Relaxed structures from a DFT study of Bi on Ge's site at the 90° Shockley partial in Ge (Fd-3m)

They can include metastable forms and reference structures, such as a clean host or a free molecule. Learned potentials proposed many of the starting structures, and made any amorphous part.

The defect in the dipole's cell (BiGe575, charge -1, net moment 1.4 μB), relaxed in r2SCAN:
576
Lattice="19.6782 -19.7375 0.0104 21.9969 19.7375 -0.0297 0 0 16.0607" pbc="T T T"
Ge 20.508 -16.857 0.026
Ge 22.789 -16.022 0.02
Ge 15.742 -13.554 0.024
Ge 22.693 -13.566 0.014
Ge 18.059 -12.731 0.023
Ge 24.97 -12.704 0.009
Ge 11.01 -10.303 0.024
Ge 18.022 -10.265 0.016
Ge 24.935 -10.266 0.003
Ge 20.343 -9.449 0.012
Ge 20.371 -6.987 0.009
Ge 15.728 -6.158 0.005
Ge 22.694 -6.165 0.003
Ge 29.537 -6.244 0.008
Ge 8.612 -6.145 0.011
Ge 29.542 -3.815 0.005
Ge 8.527 -3.668 -0.001
Ge 15.829 -3.689 0.003
Ge 22.798 -3.703 0.001
Ge 3.828 -2.879 0.023
Ge 18.201 -2.878 0.002
Ge 18.519 -0.426 0.006
Ge 38.324 -0.436 -0.009
Ge 1.141 0.415 0.043
Ge 7.676 2.915 -0.003
Ge 21.152 2.87 -0.005
Ge 35.535 2.853 -0.001
Ge 14.36 3.018 0.014
Ge 30.619 3.581 0.029
Ge 23.499 3.7 -0.007
Ge 37.84 3.722 0.007
Ge 16.662 3.765 -0.001
Ge 30.652 6.084 0.01
Ge 16.722 6.201 0.001
Ge 23.611 6.161 -0.007
Ge 33.003 6.926 0.004
Ge 19.027 7.007 -0.006
Ge 25.953 6.971 -0.004
Ge 25.983 9.441 -0.005
Ge 19.046 9.455 -0.002
Ge 14.455 10.253 0.014
Ge 21.35 10.282 -0.009
Ge 28.316 10.259 0.007
Ge 14.424 12.685 0.043
Ge 21.314 12.739 -0.009
Ge 28.289 12.737 -0.006
Ge 16.712 13.509 -0.015
Ge 23.619 13.563 -0.011
Ge 23.522 16.024 -0.009
Ge 18.89 16.836 -0.004
Ge 31.837 -3.066 0.097
Ge 3.504 -0.415 0.088
Ge 7.954 0.448 0.073
Ge 13.924 0.641 0.272
Ge 32.128 -0.69 0.424
Ge 11.605 0.649 1.304
Ge 11.044 3.001 1.84
Ge 12.195 -6.083 1.947
Ge 12.232 -3.579 1.874
Bi 34.538 -0.459 1.925
Ge 24.334 0.404 1.933
Ge 8.715 7.061 1.936
Ge 17.052 -16.845 2.038
Ge 19.347 -16.013 2.036
Ge 19.239 -13.555 2.028
Ge 26.124 -13.532 2.001
Ge 14.511 -12.791 2.033
Ge 21.54 -12.733 2.021
Ge 14.503 -10.295 2.017
Ge 21.501 -10.276 2.016
Ge 28.369 -10.258 1.979
Ge 16.841 -9.46 2.027
Ge 30.683 -9.509 1.997
Ge 9.839 -9.439 2.03
Ge 23.802 -9.444 2.014
Ge 30.665 -7.095 2.001
Ge 16.873 -6.981 2.025
Ge 23.824 -6.993 2.011
Ge 9.843 -6.93 2.014
Ge 19.217 -6.168 2.019
Ge 26.131 -6.178 2
Ge 5.032 -3.689 2.035
Ge 19.322 -3.702 2.019
Ge 26.219 -3.726 2.001
Ge 35.199 -3.079 2.015
Ge 21.67 -2.875 2.007
Ge 28.528 -2.926 2.027
Ge 7.353 -2.828 2.045
Ge 14.674 -2.816 1.99
Ge 28.738 -0.459 1.953
Ge 21.962 -0.42 1.987
Ge 17.489 0.424 2.035
Ge 39.385 0.429 2.009
Ge 4.268 2.884 2.021
Ge 17.72 2.881 2.01
Ge 24.657 2.857 1.987
Ge 34.198 3.505 2.031
Ge 27.052 3.64 1.982
Ge 20.041 3.706 2.005
Ge 6.512 3.765 1.983
Ge 13.273 3.897 1.994
Ge 34.172 6.037 2.01
Ge 27.131 6.122 1.992
Ge 20.147 6.163 2.001
Ge 13.3 6.302 2.006
Ge 29.492 6.918 2.034
Ge 15.609 7.036 2.008
Ge 22.467 6.994 2
Ge 29.508 9.423 2.011
Ge 15.609 9.463 2.018
Ge 22.499 9.456 2.001
Ge 17.902 10.283 2.005
Ge 24.821 10.279 2
Ge 17.863 12.727 2.006
Ge 24.795 12.746 2
Ge 20.151 13.556 2.002
Ge 27.115 13.579 2.002
Ge 20.053 16.007 2
Ge 22.332 16.849 1.998
Ge 22.029 19.312 2.01
Ge 32.947 -6.29 2.082
Ge 32.917 -3.867 2.124
Ge 15.178 -0.386 2.081
Ge 4.677 0.434 2.095
Ge 31.718 2.747 2.094
Ge 7.09 -0.356 2.199
Ge 31.03 0.351 2.351
Ge 11.745 -0.359 3.606
Ge 11.127 -2.765 3.91
Ge 27.635 0.376 3.945
Ge 9.89 3.853 3.862
Ge 9.874 6.275 3.92
Ge 20.518 -16.851 4.044
Ge 22.796 -16.011 4.039
Ge 15.75 -13.557 4.035
Ge 22.693 -13.56 4.029
Ge 18.066 -12.733 4.036
Ge 24.98 -12.73 4.019
Ge 11.007 -10.307 4.031
Ge 18.028 -10.271 4.029
Ge 24.937 -10.287 4.016
Ge 20.347 -9.454 4.024
Ge 27.229 -9.469 3.996
Ge 13.334 -9.429 4.017
Ge 20.373 -6.995 4.021
Ge 27.227 -7.043 4.006
Ge 13.349 -6.925 3.988
Ge 29.537 -6.312 4.005
Ge 22.69 -6.166 4.018
Ge 8.679 -6.058 4.032
Ge 15.71 -6.13 4.03
Ge 29.561 -3.906 4.012
Ge 22.791 -3.711 4.012
Ge 15.785 -3.649 4.035
Ge 8.669 -3.537 4.023
Ge 3.8 -2.886 4.035
Ge 18.178 -2.864 4.029
Ge 25.11 -2.889 4.005
Ge 3.482 -0.422 4.043
Ge 25.327 -0.433 3.987
Ge 38.339 -0.434 4.033
Ge 1.156 0.424 4.028
Ge 20.865 0.415 4.029
Ge 28.162 2.803 4.026
Ge 14.297 2.908 3.977
Ge 21.164 2.87 4.008
Ge 35.541 2.872 4.048
Ge 7.625 3.014 4.017
Ge 16.608 3.713 4.013
Ge 23.513 3.697 3.996
Ge 37.85 3.721 4.016
Ge 16.7 6.166 4.013
Ge 23.622 6.164 4
Ge 33.002 6.921 4.019
Ge 19.009 6.986 4.007
Ge 25.967 6.977 3.996
Ge 12.162 7.07 4.012
Ge 19.036 9.437 4.007
Ge 12.152 9.488 4.017
Ge 26.002 9.457 4
Ge 14.464 10.251 4.032
Ge 21.34 10.271 4.009
Ge 28.339 10.292 4.01
Ge 21.306 12.728 4.01
Ge 28.336 12.788 4.003
Ge 16.721 13.525 4.027
Ge 23.608 13.554 4.006
Ge 23.504 16.012 4.006
Ge 18.911 16.84 4.016
Ge 36.333 -3.769 4.054
Ge 18.495 -0.411 4.082
Ge 14.036 0.447 4.06
Ge 36.038 0.453 4.084
Ge 30.612 3.561 4.135
Ge 30.649 6.07 4.07
Ge 14.444 12.675 4.059
Ge 31.793 -3.012 4.159
Ge 8.056 0.625 4.303
Ge 31.252 -0.652 4.663
Ge 10.365 0.639 5.341
Ge 28.93 -0.645 5.732
Ge 10.926 2.98 5.869
Ge 19.235 -13.561 6.047
Ge 26.125 -13.512 6.041
Ge 14.558 -12.736 6.041
Ge 21.537 -12.738 6.041
Ge 14.527 -10.26 6.023
Ge 21.495 -10.282 6.035
Ge 28.385 -10.259 5.998
Ge 23.797 -9.456 6.024
Ge 30.684 -9.46 6.032
Ge 9.836 -9.445 6.039
Ge 16.86 -9.444 6.034
Ge 16.886 -6.976 6.027
Ge 23.813 -7.009 6.025
Ge 30.678 -7.039 6.037
Ge 9.842 -6.939 6.034
Ge 19.227 -6.166 6.028
Ge 26.118 -6.204 6.014
Ge 12.189 -6.09 6.012
Ge 26.178 -3.768 6.014
Ge 5.016 -3.71 6.03
Ge 19.335 -3.706 6.024
Ge 12.217 -3.588 5.983
Ge 28.482 -3.021 5.994
Ge 21.679 -2.875 6.022
Ge 35.177 -2.911 6.038
Ge 7.317 -2.824 6.021
Ge 21.969 -0.423 6.031
Ge 34.943 -0.44 6.024
Ge 24.296 0.423 6.01
Ge 39.45 0.431 6.026
Ge 4.275 2.897 6.036
Ge 17.705 2.873 6.022
Ge 24.633 2.874 6.014
Ge 13.236 3.741 5.994
Ge 20.036 3.698 6.013
Ge 27.007 3.683 6.011
Ge 6.524 3.791 6.045
Ge 13.27 6.186 6.002
Ge 20.144 6.16 6.014
Ge 27.112 6.153 6.014
Ge 34.231 6.156 6.033
Ge 8.734 7.046 5.955
Ge 15.575 6.991 6.021
Ge 22.468 6.983 6.01
Ge 29.467 6.958 6.043
Ge 15.593 9.431 6.035
Ge 22.499 9.446 6.013
Ge 29.498 9.447 6.024
Ge 17.895 10.247 6.018
Ge 24.821 10.264 6.011
Ge 17.87 12.689 6.02
Ge 24.79 12.732 6.01
Ge 20.152 13.552 6.02
Ge 27.107 13.561 6.01
Ge 20.064 16.008 6.024
Ge 22.346 16.85 6.021
Ge 22.106 19.322 6.036
Ge 17.043 -16.852 6.06
Ge 19.342 -16.02 6.057
Ge 32.978 -6.261 6.076
Ge 32.956 -3.838 6.123
Ge 14.628 -2.815 6.068
Ge 6.808 -0.386 6.131
Ge 4.505 0.43 6.078
Ge 17.317 0.429 6.092
Ge 32 2.8 6.125
Ge 34.32 3.686 6.059
Ge 14.892 -0.347 6.199
Ge 32.641 0.389 6.382
Ge 10.229 -0.39 7.618
Ge 27.928 0.342 7.825
Ge 10.849 -2.802 7.916
Ge 25.505 -0.433 7.944
Ge 9.892 3.84 7.91
Ge 22.702 -13.558 8.047
Ge 24.979 -12.692 8.041
Ge 18.021 -10.267 8.047
Ge 24.948 -10.251 8.035
Ge 13.343 -9.45 8.032
Ge 20.343 -9.449 8.042
Ge 27.249 -9.434 8.006
Ge 13.373 -6.963 8.005
Ge 20.37 -6.987 8.04
Ge 27.265 -6.994 8.021
Ge 15.726 -6.157 8.036
Ge 22.694 -6.164 8.034
Ge 29.572 -6.193 8.04
Ge 8.611 -6.143 8.04
Ge 36.324 -3.794 8.018
Ge 8.527 -3.667 8.029
Ge 15.827 -3.688 8.034
Ge 22.798 -3.703 8.031
Ge 29.605 -3.748 8.043
Ge 18.198 -2.878 8.032
Ge 25.129 -2.878 8.018
Ge 18.516 -0.426 8.038
Ge 38.354 -0.431 8.018
Ge 20.847 0.419 8.018
Ge 36.046 0.383 8.005
Ge 28.209 2.809 7.975
Ge 7.676 2.915 8.027
Ge 21.151 2.871 8.025
Ge 14.359 3.017 8.043
Ge 23.498 3.702 8.023
Ge 37.835 3.71 8.046
Ge 16.661 3.765 8.028
Ge 30.651 6.089 8.036
Ge 16.722 6.201 8.029
Ge 23.61 6.163 8.023
Ge 9.867 6.261 7.963
Ge 32.996 6.946 8.031
Ge 12.166 7.035 8.003
Ge 19.027 7.006 8.025
Ge 25.952 6.972 8.025
Ge 25.983 9.442 8.024
Ge 12.159 9.456 8.01
Ge 19.047 9.454 8.029
Ge 14.458 10.253 8.044
Ge 21.351 10.28 8.023
Ge 28.315 10.26 8.034
Ge 21.317 12.736 8.026
Ge 28.289 12.738 8.023
Ge 16.719 13.509 8.017
Ge 23.622 13.561 8.023
Ge 23.525 16.021 8.027
Ge 18.897 16.837 8.025
Ge 20.522 -16.853 8.065
Ge 22.799 -16.015 8.055
Ge 15.739 -13.562 8.056
Ge 18.057 -12.734 8.055
Ge 11.005 -10.289 8.054
Ge 3.832 -2.879 8.058
Ge 3.527 -0.414 8.138
Ge 1.177 0.421 8.105
Ge 7.953 0.448 8.105
Ge 35.533 2.823 8.059
Ge 30.623 3.586 8.055
Ge 14.432 12.685 8.073
Ge 31.916 -2.984 8.161
Ge 13.924 0.64 8.302
Ge 32.48 -0.638 8.665
Ge 11.605 0.648 9.333
Ge 34.768 -0.63 9.794
Ge 12.231 -3.577 9.905
Ge 11.045 3 9.869
Ge 26.128 -13.528 10.032
Ge 14.501 -10.295 10.047
Ge 21.501 -10.275 10.046
Ge 28.376 -10.251 10.009
Ge 30.689 -9.499 10.026
Ge 23.804 -9.441 10.044
Ge 30.679 -7.081 10.029
Ge 23.828 -6.99 10.04
Ge 9.841 -6.924 10.045
Ge 19.215 -6.169 10.049
Ge 26.137 -6.171 10.029
Ge 12.194 -6.08 9.978
Ge 19.321 -3.702 10.049
Ge 26.227 -3.718 10.027
Ge 35.213 -3.019 10.043
Ge 21.668 -2.874 10.035
Ge 14.673 -2.814 10.021
Ge 21.962 -0.42 10.016
Ge 28.778 -0.449 9.962
Ge 24.335 0.406 9.96
Ge 17.72 2.882 10.04
Ge 24.656 2.858 10.015
Ge 34.171 3.536 10.044
Ge 27.051 3.641 10.01
Ge 20.041 3.706 10.036
Ge 6.518 3.768 10.016
Ge 13.274 3.896 10.024
Ge 27.129 6.124 10.021
Ge 34.16 6.058 10.031
Ge 20.147 6.163 10.033
Ge 13.301 6.301 10.035
Ge 15.61 7.033 10.038
Ge 22.467 6.994 10.031
Ge 8.719 7.066 9.966
Ge 29.506 9.428 10.04
Ge 15.612 9.459 10.047
Ge 22.5 9.455 10.033
Ge 17.903 10.281 10.036
Ge 24.822 10.277 10.031
Ge 17.863 12.725 10.039
Ge 24.797 12.744 10.033
Ge 20.151 13.556 10.034
Ge 27.117 13.577 10.034
Ge 20.049 16.007 10.033
Ge 22.33 16.846 10.032
Ge 17.053 -16.857 10.07
Ge 19.346 -16.015 10.068
Ge 19.237 -13.558 10.059
Ge 14.505 -12.791 10.06
Ge 21.539 -12.732 10.052
Ge 16.839 -9.461 10.056
Ge 9.835 -9.431 10.06
Ge 16.871 -6.981 10.055
Ge 32.967 -6.289 10.117
Ge 5.035 -3.692 10.069
Ge 28.537 -2.912 10.056
Ge 7.356 -2.829 10.077
Ge 15.177 -0.385 10.112
Ge 4.693 0.436 10.137
Ge 17.488 0.426 10.066
Ge 39.375 0.416 10.052
Ge 31.707 2.764 10.127
Ge 4.276 2.885 10.055
Ge 29.489 6.925 10.06
Ge 22.026 19.309 10.052
Ge 32.952 -3.869 10.164
Ge 7.1 -0.357 10.236
Ge 31.072 0.358 10.367
Ge 11.745 -0.358 11.637
Ge 11.127 -2.764 11.942
Ge 35.744 0.349 11.887
Ge 9.892 3.851 11.893
Ge 9.875 6.273 11.949
Ge 24.979 -12.731 12.049
Ge 24.936 -10.288 12.046
Ge 27.228 -9.47 12.024
Ge 13.333 -9.427 12.046
Ge 20.37 -7 12.049
Ge 27.226 -7.044 12.033
Ge 13.349 -6.923 12.018
Ge 29.536 -6.314 12.032
Ge 22.688 -6.169 12.045
Ge 29.559 -3.909 12.038
Ge 22.79 -3.711 12.037
Ge 25.109 -2.887 12.028
Ge 25.343 -0.431 12.007
Ge 38.168 -0.438 11.996
Ge 27.659 0.373 11.962
Ge 35.488 2.825 12.021
Ge 14.297 2.908 12.008
Ge 21.165 2.87 12.039
Ge 7.629 3.012 12.049
Ge 16.608 3.713 12.043
Ge 23.514 3.696 12.027
Ge 37.811 3.684 12.034
Ge 16.701 6.166 12.044
Ge 23.622 6.163 12.032
Ge 32.995 6.932 12.045
Ge 19.01 6.985 12.039
Ge 25.967 6.976 12.028
Ge 12.162 7.068 12.04
Ge 19.036 9.437 12.039
Ge 12.151 9.485 12.045
Ge 26.002 9.456 12.032
Ge 21.339 10.272 12.041
Ge 28.34 10.291 12.042
Ge 21.304 12.729 12.041
Ge 28.338 12.787 12.035
Ge 23.608 13.553 12.038
Ge 23.503 16.01 12.036
Ge 18.89 16.848 12.04
Ge 20.519 -16.853 12.073
Ge 22.797 -16.012 12.069
Ge 15.727 -13.584 12.061
Ge 22.692 -13.562 12.059
Ge 18.047 -12.751 12.063
Ge 11.004 -10.299 12.06
Ge 18.019 -10.284 12.057
Ge 20.34 -9.462 12.053
Ge 8.68 -6.059 12.065
Ge 15.71 -6.129 12.06
Ge 36.32 -3.77 12.081
Ge 15.785 -3.648 12.065
Ge 8.67 -3.538 12.056
Ge 3.8 -2.888 12.066
Ge 18.178 -2.863 12.06
Ge 3.481 -0.423 12.076
Ge 18.497 -0.41 12.113
Ge 1.152 0.422 12.062
Ge 14.036 0.448 12.09
Ge 20.867 0.415 12.059
Ge 28.159 2.806 12.055
Ge 30.642 6.085 12.098
Ge 14.465 10.238 12.062
Ge 14.444 12.658 12.091
Ge 16.711 13.524 12.056
Ge 31.791 -3.014 12.173
Ge 30.597 3.584 12.158
Ge 8.064 0.625 12.337
Ge 31.218 -0.656 12.639
Ge 10.369 0.64 13.376
Ge 28.927 -0.658 13.764
Ge 10.929 2.981 13.901
Ge 28.38 -10.266 14.027
Ge 26.111 -6.21 14.041
Ge 12.19 -6.091 14.043
Ge 26.165 -3.773 14.038
Ge 12.218 -3.588 14.014
Ge 28.467 -3.035 14.017
Ge 34.856 -0.455 14.001
Ge 24.309 0.42 14.034
Ge 39.343 0.409 14.007
Ge 24.634 2.872 14.044
Ge 13.237 3.743 14.025
Ge 20.037 3.698 14.044
Ge 27.007 3.682 14.043
Ge 13.27 6.187 14.032
Ge 20.144 6.159 14.045
Ge 27.112 6.152 14.046
Ge 34.227 6.151 14.048
Ge 8.732 7.041 13.984
Ge 22.468 6.983 14.041
Ge 22.499 9.445 14.044
Ge 17.893 10.249 14.048
Ge 24.821 10.264 14.042
Ge 17.864 12.692 14.047
Ge 24.79 12.731 14.04
Ge 20.144 13.557 14.047
Ge 27.107 13.56 14.041
Ge 20.052 16.016 14.047
Ge 22.335 16.851 14.045
Ge 22.036 19.317 14.032
Ge 17.022 -16.862 14.077
Ge 19.326 -16.03 14.077
Ge 19.224 -13.569 14.074
Ge 26.123 -13.516 14.07
Ge 14.553 -12.74 14.069
Ge 21.528 -12.745 14.068
Ge 14.525 -10.263 14.05
Ge 21.488 -10.288 14.064
Ge 23.791 -9.462 14.053
Ge 30.68 -9.471 14.059
Ge 9.837 -9.448 14.074
Ge 16.858 -9.446 14.062
Ge 30.667 -7.052 14.065
Ge 16.886 -6.977 14.056
Ge 23.807 -7.014 14.052
Ge 9.843 -6.941 14.067
Ge 32.967 -6.281 14.099
Ge 19.228 -6.167 14.057
Ge 32.933 -3.863 14.136
Ge 5.016 -3.712 14.06
Ge 19.336 -3.706 14.053
Ge 21.682 -2.876 14.05
Ge 35.146 -2.919 14.067
Ge 7.317 -2.825 14.051
Ge 14.629 -2.815 14.099
Ge 21.977 -0.424 14.058
Ge 4.508 0.429 14.106
Ge 17.318 0.429 14.123
Ge 31.978 2.823 14.14
Ge 4.274 2.896 14.065
Ge 17.706 2.873 14.053
Ge 34.309 3.679 14.055
Ge 6.524 3.788 14.075
Ge 15.576 6.989 14.053
Ge 29.466 6.96 14.078
Ge 15.593 9.428 14.068
Ge 29.498 9.448 14.057
Ge 6.81 -0.387 14.161
Ge 14.893 -0.347 14.23
Ge 32.557 0.404 14.34
Ge 10.23 -0.39 15.65
Ge 10.85 -2.803 15.947
Ge 27.929 0.337 15.859
Ge 36.034 0.427 15.922
Ge 9.892 3.84 15.94
Ge 27.233 -9.457 16.035
Ge 13.374 -6.966 16.034
Ge 36.317 -3.79 16.039
Ge 25.128 -2.881 16.049
Ge 25.506 -0.436 15.977
Ge 20.852 0.418 16.046
Ge 28.206 2.805 16.008
Ge 9.866 6.261 15.993
Ge 12.165 7.034 16.034
Ge 12.156 9.454 16.04
Ge 13.344 -9.454 16.062
Ge 27.236 -7.025 16.05
